First-principles data

Task: estimate the RPBE+D4 result for Cl diffusion along the coincidence interface of Cu(111) with two sheets of 2H-MoS2 (domain-matched at 19:12 surface unit cells, 6.6° twist, MoS$_{2}$ carrying strains of -0.2% and -0.2%) (remark: the same calculation in r2SCAN missed its lab check; an idealized interface).
Answer: energy of the segregated solute minus that at its most stable site in bulk Cu -1.43 eV

Q: What does DFT (PBEsol) give for Bi diffusion along the coincidence interface of Cu(111) with N-terminated WC-type TaN(0001) (domain-matched at 4:3 surface unit cells, 30° twist, TaN carrying strains of -0.6% and -0.6%) (remark: the same calculation in r2SCAN missed its lab check; an idealized interface)?
A: The energy of the segregated solute minus that at its most stable site in bulk Cu is -0.04 eV.

Q: What does RPBE give for the ruthenium impurity at a Σ13 (320)/[001] symmetric tilt grain boundary in face-centered cubic copper (1.45 at/nm² of solute) (remark: the same calculation in r2SCAN missed its lab check)?
A: The segregation energy at the most stable site, relative to the most stable site in bulk Cu (negative = bound) is -0.04 eV.

Task: estimate the DFT (PBEsol) result for In migration along the coincidence-lattice interface of Cu(111) with Si-terminated 3C-SiC(111) (domain-matched at 13:9 surface unit cells, 13.9° twist, SiC carrying strains of -1.4% and -1.4%) (remark: the same calculation in r2SCAN missed its lab check; an idealized interface).
Answer: energy of the segregated solute minus that at its most stable site in bulk Cu -0.05 eV